Calculated properties

## dissociative (e,2e) reaction of gas-phase GeCl<sub>3</sub>Br leading to neutral GeCl<sub>2</sub>Br and the Cl⁺ ion
CCSD(T)//ωB97X-D3(BJ) results
remark: not checked against measurements
thermochemical threshold at 0 K: 16.68 eV

## gas-phase ion-pair formation e⁻ + MoO2(NEt2) → MoO2⁻ + NEt2⁺ (rearranged) + e⁻
ωB97M-V//ωB97X-D3(BJ) results
remark: not checked against measurements
thermochemical threshold at 0 K: 6.82 eV

## reaction RhH(PF<sub>3</sub>)<sub>4</sub>(g) + e⁻ → RhH(PF<sub>3</sub>)<sub>3</sub>⁻(g) + PF<sub>3</sub>(g)
r2SCAN-D4//ωB97X-D3(BJ) results
remark: not checked against measurements
thermochemical threshold at 0 K: -0.63 eV

## ion-pair production in the gas phase (e + Se(NH<sub>2</sub>)<sub>2</sub> → Se(NH<sub>2</sub>)⁺ + NH<sub>2</sub>⁻ + e)
ωB97M-V//ωB97X-D3(BJ) results
remark: not checked against measurements; spin-contaminated
thermochemical threshold at 0 K: 10.16 eV

## gas-phase dissociative electron attachment e⁻ + SnMeBr3 → SnBr3⁻ + CH3
r2SCAN-D4//ωB97X-D3(BJ) results
remark: not checked against measurements
thermochemical threshold at 0 K: -1.43 eV

## gas-phase dissociative ionization e⁻ + GaHMeCl → GaHCl⁺ + CH3 + 2 e⁻
r2SCAN-D4//ωB97X-D3(BJ) results
remark: not checked against measurements
thermochemical threshold at 0 K: 10.62 eV

## gas-phase dissociative electron attachment e⁻ + RhMeF2 → RhMeF⁻ + F
CCSD(T)//ωB97X-D3(BJ) results
remark: not checked against measurements
thermochemical threshold at 0 K: 1.98 eV

## I-loss channel forming TaO⁻ in DEA to gaseous TaOI
r2SCAN-D4//ωB97X-D3(BJ) results
remark: not checked against measurements; a ground state's spin is unsure
thermochemical threshold at 0 K: 2.35 eV

## F-loss channel forming CoH⁻ in DEA to gaseous CoHF
ωB97M-V//ωB97X-D3(BJ) results
remark: not checked against measurements; a ground state's spin is unsure
thermochemical threshold at 0 K: 4.41 eV

## gas-phase dissociative electron attachment e⁻ + GeMe2Et → GeMeEt + CH3⁻
B2GP-PLYP-D3(BJ)//ωB97X-D3(BJ) results
remark: not checked against measurements
thermochemical threshold at 0 K: 2.10 eV

## the gas-phase dissociative ionization e⁻ + SiFCl2I → SiFCl2⁺ + I + 2 e⁻
r2SCAN-D4//ωB97X-D3(BJ) results
remark: not checked against measurements
thermochemical threshold at 0 K: 11.36 eV

## gas-phase dissociative electron attachment e⁻ + n-C5H12 → nPr + C2H5⁻, parent molecule: pentane
CCSD(T)//ωB97X-D3(BJ) results
remark: not checked against measurements
thermochemical threshold at 0 K: 3.95 eV

## gas-phase ion-pair formation e⁻ + IrMeCl → IrMe⁺ + Cl⁻ + e⁻
CCSD(T)//ωB97X-D3(BJ) results
remark: not checked against measurements; a ground state's spin is unsure
thermochemical threshold at 0 K: 8.08 eV

## gas-phase ion-pair formation e⁻ + SiH2(NHMe2) → SiH2⁻ + HNMe2⁺ + e⁻
ωB97M-V//ωB97X-D3(BJ) results
remark: not checked against measurements
thermochemical threshold at 0 K: 8.60 eV

## dissociative (e,2e) reaction of gas-phase AlFI<sub>2</sub> leading to neutral AlI<sub>2</sub> and the F⁺ ion
ωB97M-V//ωB97X-D3(BJ) results
remark: not checked against measurements
thermochemical threshold at 0 K: 23.89 eV

## gas-phase dissociative ionization e⁻ + SnCl3(NEtMe) → SnCl3 + NEtMe⁺ (rearranged) + 2 e⁻
B2GP-PLYP-D3(BJ)//ωB97X-D3(BJ) results
remark: not checked against measurements
thermochemical threshold at 0 K: 7.72 eV